Computed values

H2O adsorbed on bare NiSi(010), in the setting Pnma, whose b is the shortest axis (coverage 0.89 per nm², intact) was studied in RPBE (remark: the thin slab distorts; the surface is metastable, as it has a lower form), where its min. d(O–Si), adsorbate O to surface Si equals 2.03 Å.

Within HSE06 on r2SCAN geometries, alumina (R-3c) (corundum phase, [10-10] compression, transverse and shear stresses relaxed) (remark: not checked against measurements; in r2SCAN an instability sets in before the peak) is found to have an ideal compressive strength (estimated at the r2SCAN peak strain) of 194.0 GPa.

Within rev-vdW-DF2, SiCl3OCH(CH3)2 adsorbed on Si/Ti-terminated Ti5Si3(0001) (remark: the program warned about an electronic state; some starts fell apart, so it may be short-lived) is found to have a longest silicon-chlorine bond length in the adsorbate of 2.47 Å.

Within r2SCAN+rVV10, a neutral C atom on Si's site in clean Si(001)-2×1, strained by −3.0% in its plane (cell area 2.22 nm²) (remark: its k-points omit Γ, so the gap may be too wide) is found to have a calculated gap of the thin slab with its surface states (with C in the top atomic layer) of 0.63 eV and a calculated gap of the thin slab with its surface states (with C in the second atomic layer) of 0.65 eV.

Within r2SCAN+rVV10, a Cl atom (bonded to Mo, and to Ir of the surface; Cl-Mo 2.42 Å, Cl-surface Ir 2.44 Å) of intact adsorbed MoO2Cl2 on bare (111)-oriented iridium surface (θ = 0.98 nm⁻²) (remark: partly dissociated, with a bond stretched by over 18%; at best metastable, as a reacted form is lower) is found to have a Δz above the uppermost heavy atom of the adsorbate-free surface of 2.5 Å.

a free-standing (100) film of 6 cation layers cut from α-PbO2-type (Pbcn) SnO2 (indexed on a 4.7 × 5.7 × 5.2 Å cell, with 2 HF taken up on each face per 30 Å² cell) was studied in r2SCAN+rVV10 (remark: not checked against measurements), where its Δd_1,2/d_bulk (cation layers counted from the surface, average of both surfaces) equals 0.1 %, its Δd_2,3/d_bulk (cation layers counted from the surface, average of both surfaces) equals 0.1 % and its Δd_3,4/d_bulk (cation layers counted from the surface, average of both surfaces) equals 0.1 %.

A C atom (bonded to 3 H and C; 4.3 Å above the adsorbate-free surface's top heavy atom) of intact adsorbed tBuCOOH on clean TiN(100) (θ = 0.86 nm⁻²) was studied in RPBE ΔSCF on r2SCAN+rVV10 geometries (remark: its lab check passed, but had no case like this; at best metastable, as a reacted form is lower; the hole is probably overscreened in this small cell; a charge-transfer final state, so the main line may lie higher), where its C 1s XPS peak position on a Fermi-referenced binding-energy scale calibrated with one measured line equals 285.96 eV.

Within LAK on r2SCAN geometries, a Zn atom (bonded to 3 O at 1.88 to 2.00 Å) in amorphous InGaZnO4 of low density (5.53 g/cm³) (defect-free, quenched sample 5) (remark: such values missed their lab check; a learned potential made the glass) is found to have a ⁶⁷Zn quadrupole coupling constant (C_Q) of 48.9 MHz.

H atom transfer from adsorbed CH2NH to the Al-terminated Al3Ti(110) surface, leaving CHNH* was studied in optB88-vdW//rev-vdW-DF2 (remark: not checked against measurements), where its reaction energy at infinite separation of the adsorbed species equals 0.30 eV.

Within LAK ΔSCF on r2SCAN geometries, a W atom (bonded to 1 O at 2.02 Å and 9 W at 2.59 to 3.29 Å; in the electrode's outer plane) in a stack of monoclinic HfO2(010) between W(110) electrodes (remark: atoms' shifts narrowly missed their lab check; one small model of the interface) is found to have a Fermi-level-referenced W 4f7/2 binding energy (calibrated with one measured line) of 31.48 eV and a W 4f chemical shift from the mean binding energy in the electrode interior of 0.40 eV.

Within HSE06 on r2SCAN+rVV10 geometries, polar orthorhombic Hf0.5Zr0.5O2 (space group Pca2₁) ((111) layer under equibiaxial strain of -2%, one Hf16Zr16O64 special quasi-random cell, domain-wall-free switching through Pbcm with oxygen displaced across the cation layers) is found to have a calculated band gap (at the transition state) of 5.77 eV.

Within ωB97X-D3(BJ), TiF4 + HN(CH3)2 → Ti(N(CH3)2)F3 + HF (protonolysis, gas phase) is found to have an entropy of reaction at 298 K and 1 bar of -1.9 J/(mol K) and a zero-point energy correction to the reaction enthalpy of -9.7 kJ/mol.

Within HSE06 + Boltzmann transport with a constant mean free path, TiReSi (P-62m) (r2SCAN lattice parameters and atomic positions) (remark: the same calculation in r2SCAN missed its lab check; so anisotropic that a polycrystal's value can lie far from the mean) is found to have an ordinary R_H (B ∥ a, B → 0, 295 K) of 11.6 ×10⁻¹⁰ m³/C, a low-field ordinary R_H (295 K, H ∥ c) of 11.2 ×10⁻¹⁰ m³/C and a directional mean of the ordinary Hall coefficient for ω_cτ ≪ 1 at 295 K (R_H < 0 for electrons) of 11.4 ×10⁻¹⁰ m³/C.

Within binary-encounter-Bethe (BEB) theory on Hartree-Fock orbitals with an ωB97M-V threshold, gaseous MoH(CO)3 (name: tricarbonylhydridomolybdenum) (remark: not checked against measurements; Hartree-Fock's electronic state may differ from DFT's) is found to have a total electron-impact ionization cross section at 10 eV of 0.325 Å², a total electron-impact ionization cross section at 12 eV of 1.05 Å², a total electron-impact ionization cross section at 15 eV of 2.25 Å², a total electron-impact ionization cross section at 20 eV of 4.35 Å², a total electron-impact ionization cross section at 30 eV of 8.34 Å² and a total electron-impact ionization cross section at 50 eV of 11.9 Å².

t-phase Hf0.5Zr0.5O2 (P42/nmc) with 3.12% Ca (cation-site basis) and 1.56% compensating O vacancies (O-site basis) (on a (001) polar-phase template at -1% epitaxial strain, in its own energetically favored orientation, one Zr16Hf15CaO63 quasirandom configuration) was studied in DFT (r2SCAN) (remark: the same calculation in r2SCAN+rVV10 missed its lab check), where its mean strain-clamped static permittivity, electronic plus ionic equals 57.5, its static ε_zz at fixed strain, z along the film normal and the fourfold axis normal to z equals 79.5, its smallest principal static relative permittivity, strain-clamped equals 19.1, its intermediate principal component of the static permittivity tensor (clamped) equals 73.7 and its largest eigenvalue of the static dielectric tensor at fixed strain equals 79.6.

The reaction HF(g) → HF(surface, split or whole) on HF-adsorbed InP(110) (surface density 0.7 HF nm⁻², no preadsorbed species) (1.47 nm² supercell) was studied in RPBE//r2SCAN+rVV10 (remark: r2SCAN+rVV10 missed its lab check on metals), where its mean energy change of the reaction on going from zero to this coverage equals -0.58 eV.